Calculated properties

InGaZnO4 in a low-density amorphous state at 5.53 g/cm³, O atom (bonded to 1 Ga and 2 Zn at 1.85 to 1.91 Å), quenched sample no. 8, free of defects by LAK on r²SCAN geometries (remark: such values missed their lab check; a learned potential made the glass; the sign means little, as η is near 1) -> nuclear quadrupole coupling constant C_Q of ¹⁷O 4.72 MHz